Compound & Space group & System & Method & Remark & Result \\
\hline
Al$_4$SrBaO$_8$ & P-31m, No. 162 & - & DSH & - & calculated band gap 8.2 eV \\
Ru2Al & P-3m1 & - & DFT-LDA & not the ground state & density of states N(E) averaged over approximately E$_F$ ± 0.2 eV 0.856 states/eV per atom; spin polarization ratio near the Fermi energy 0.67 %; highest spin moment of any atom 1.104 Bohr magnetons \\
Mg$_2$B & R-3m, No. 166 & - & DFT (PBEsol) & - & ρ(300 K) 7 μΩ cm \\
CrMoB$_2$ & Amm2, No. 38 & - & DFT (PBEsol) & - & density of states N(E) averaged over approximately E$_F$ ± 0.2 eV 0.582 states/eV per atom; mean Fermi speed 4.100 10⁵ m/s \\
BaMgGeSe4 & P4/nbm & - & DFT (PBEsol) & - & elastic stiffness coefficient c$_{13}$ 11.80 GPa; elastic stiffness coefficient c$_{33}$ 61.16 GPa; elastic stiffness coefficient c$_{44}$ 7.45 GPa; Poisson's ratio (Voigt–Reuss–Hill average) 0.298; longitudinal sound velocity v$_l$ (polycrystalline) 3.021 km s⁻¹; S-wave velocity of the polycrystalline material 1.621 km s⁻¹ \\
Hg$_2$SeTe & P3m1, No. 156 & under uniaxial strain of +1.5% in the [1-100] direction & DFT (PBEsol) & without LO-TO splitting & maximum zone-center phonon frequency (no LO-TO splitting) 166 cm^-1 \\
Al5AsSb4 & R3m & - & GAM & - & lowest optical-branch frequency at the BZ center (negative for an imaginary mode) 39.97 cm^-1 \\
Hf$_3$SrBaO$_8$ & Cm, No. 8 & - & r2SCAN meta-GGA & without LO-TO splitting & maximum zone-center phonon frequency (no LO-TO splitting) 663 cm^-1 \\
Sr$_3$AsSb & Pmmn, No. 59 & - & SevenNet-0 (machine-learned potential) & - & Voigt–Reuss–Hill shear modulus 12.74 GPa; VRH Young's modulus 33.19 GPa; Poisson's ratio (Voigt–Reuss–Hill average) 0.303; longitudinal sound velocity v$_l$ (polycrystalline) 3.269 km s⁻¹; S-wave velocity of the polycrystalline material 1.739 km s⁻¹; Debye temperature from elastic constants 174.8 K \\
Sc$_4$S$_4$TeSe & Imm2, No. 44 & - & DFT (PBEsol) & - & electron effective mass 2.29 mₑ \\
ZnHg$_2$Be$_3$S$_6$ & P3m1, No. 156 & biaxial ε$_∥$ = -3.6%, (0001) plane & sX-LDA & - & calculated band gap 0.4 eV \\
HgZnMgO$_3$ & P2/m, No. 10 & under uniaxial strain of +2% in the [001] direction & WC & - & E(ε) − E(0) 1.326 meV per atom; axial stress under uniaxial loading (tensile positive) 2.180 GPa \\
CaRu2SiP & I4mm & - & r2SCAN meta-GGA & - & density of states N(E) averaged over approximately E$_F$ ± 0.2 eV 0.492 states/eV per atom; intraband plasma frequency ω$_p$ (isotropic average) 4.050 eV; intraband plasma energy for polarisation parallel to the basal plane 3.935 eV; ħω_p,c 4.269 eV; directionally averaged resistivity–mean free path product 13.91 10⁻¹⁶ Ω m²; basal-plane resistivity scaling figure of merit (ρ$_{0λ}$) 15.45 10⁻¹⁶ Ω m² \\
B$_2$Cl$_3$I$_3$ & Pm, No. 6 & under 4.5 GPa & r²SCAN+D3(BJ) & without LO-TO splitting & maximum zone-center phonon frequency (no LO-TO splitting) 916 cm^-1 \\
alpha-AuO$_2$F$_6$ & - & under 4 GPa & rVV10 & without LO-TO splitting & maximum zone-center phonon frequency (no LO-TO splitting) 1664 cm^-1 \\
Ti4CuHg3 & I4/mmm & - & MACE-MPA-0 (machine-learned potential) & - & highest zone-center phonon frequency of the computed cell 227.0 cm^-1; excess enthalpy over a mechanical mixture of P4/mmm TiHg and P4/mmm TiCu 31.29 meV per atom \\
Sn2Ge5Si & P3m1 & -1.5% uniaxial strain along [0001] & DFT (PBEsol) & without LO-TO splitting & maximum zone-center phonon frequency (no LO-TO splitting) 375 cm^-1 \\
MgBa$_3$O & Pm-3m, No. 221 & biaxial ε$_∥$ = -2%, (001) plane & HSE06 hybrid DFT & without LO-TO splitting & maximum zone-center phonon frequency (no LO-TO splitting) 147 cm^-1 \\
CuSr$_2$ & Fm-3m, No. 225 & - & rev-vdW-DF2 & - & cell volume per atom 36 Å^3/atom \\
PtAg2Cu3 & P-6m2 & - & r2SCAN meta-GGA & - & density of states N(E) averaged over approximately E$_F$ ± 0.2 eV 0.310 states/eV per atom \\
Ag2CdSiSe4 & I-42m & -0.5% uniaxial strain along [001] & r2SCAN meta-GGA & - & calculated band gap 0.8 eV \\
Ca$_3$SrO$_4$ & Pm-3m, No. 221 & +3% (001) biaxial strain, out-of-plane dimension fixed & vdW-DF-C09 & - & calculated band gap 3.2 eV \\
SnCdAgCuS$_4$ & I-4, No. 82 & - & PET-MAD-S 1.6 (machine-learned potential) & without LO-TO splitting & maximum zone-center phonon frequency (no LO-TO splitting) 317 cm^-1 \\
Ag$_3$Ru$_3$W$_2$ & Amm2, No. 38 & - & PBEsol+DMFT & - & calculated band gap 0.0 eV \\